Compound; Space group; Case; Theory; Remark; Result
alpha-Al2O3; -; Mg incorporated on the Al sublattice, charge +1, spin 1, about C1 symmetry, nucleus: O with 4 Al at 1.88 to 2.04 Å, 7.21 Å from the atom with the most spin; hybrid DFT (HSE06); -; "a_iso(¹⁷O) -11.7 MHz; ¹⁷O anisotropic hfi parameter (A∥ − a)/2 -15.5 MHz; ¹⁷O quadrupolar coupling constant C_Q -1.34 MHz; quadrupolar asymmetry parameter η_Q 0.88; net spin within the atom's Voronoi cell 0.181 electrons; site-projected net spin of s character (PAW sphere) 0.004 electrons"
monoclinic HfO2; P21/c; In on Hf's site next to Sn on Hf's site, charge 0, spin 1/2, about C1 symmetry, nucleus: O with 3 Hf at 2.04 to 2.19 Å, 2.68 Å from the atom with the most spin; r2SCAN on HSE06 geometries; "a lower, rearranged state exists; in a test radical the isotropic part was over 25% off the all-electron value"; "a_iso(¹⁷O) -15.2 MHz; ¹⁷O anisotropic hfi parameter (A∥ − a)/2 -13.4 MHz"
monoclinic ZrO2; -; Co incorporated on the Zr sublattice, charge +1, spin 2, about C1 symmetry, nucleus: O with 1 Co at 2.19 Å and 2 Zr at 2.25 to 2.28 Å, 2.19 Å from the atom with the most spin; PBEsol on HSE06 geometries; "a lower, rearranged state exists; the ground state is unsure; another electronic state than HSE06's"; "a_iso(¹⁷O) -17.9 MHz; ¹⁷O anisotropic hfi parameter (A∥ − a)/2 -17.4 MHz; ¹⁷O quadrupolar coupling constant C_Q -7.23 MHz; net spin within the atom's Voronoi cell 0.713 electrons"